We ran r²SCAN on an O atom (bonded to 1 In, 1 Ga and 1 Zn; 3.02 Å from the defect) at an O vacancy holding two H (charge +2; as one H on metal and a hydroxyl; the missing O was bonded to 2 Ga and 1 Zn; nearest metals Ga at 2.0 Å, Zn at 2.1 Å, Ga at 2.5 Å, Ga at 3.1 Å and In at 3.4 Å) in InGaZnO4 in the amorphous phase (remark: such values missed their lab check; a learned potential made the glass) and found that its nuclear quadrupole coupling constant C_Q of ¹⁷O is 3.90 MHz and its asymmetry parameter of the nuclear quadrupole interaction is 0.42.